DFT results

| compound | symmetry | theory | remark | result |
|---|---|---|---|---|
| Ag2CdSnSe4 | #40 | PBEsol | doubtful: it relaxed to a cell whose proportions differ from the given one's by over 8% | density of states within about 0.4 eV of the Fermi level 0.341 states/eV per atom; energy relative to the I-42m order 69.78 meV/atom |
| Hg3SnTe3S | #8 | SCAN | - | density of states within about 0.4 eV of the Fermi level 0.296 states/eV per atom |